DFT results

Q: What does PBE give for monoclinic Pd₃RuGe₂Si₂ (Pm)?
A: The mean distance d_avg of the 6 nearest atoms from the Ru site is 2.493 Å.

Q: What does PBEsol give for monoclinic Ti₂RuSeS₂ (C2)?
A: The mean distance d_avg of the 6 nearest atoms from the Ru site is 2.493 Å.

Task: estimate the PBE result for TiTaRu2Si4 (P2/m).
Answer: mean distance d_avg of the 6 nearest atoms from the Ru site 2.493 Å

Q: What does PBEsol give for monoclinic Pd₂RuPtGe₄ (Pm)?
A: The mean distance d_avg of the 6 nearest atoms from the Ru site is 2.495 Å.

Task: estimate the PBE result for KRuHf2O6 (C2/m).
Answer: mean distance d_avg of the 6 nearest atoms from the Ru site 2.063 Å

Task: estimate the PBE result for monoclinic TaRuO₄ (P2₁/c).
Answer: mean distance d_avg of the 6 nearest atoms from the Ru site 2.059 Å

Task: estimate the PBEsol result for cubic Sr₂RuBiO₆ (Fm3̄m) (remark: not the ground state; doubtful).
Answer: mean distance d_avg of the 6 nearest atoms from the Ru site 1.936 Å

Q: What does PBEsol give for monoclinic Ta₂Ru₂CN₃ (C2/m)?
A: The mean distance d_avg of the 6 nearest atoms from the Ru site is 2.223 Å.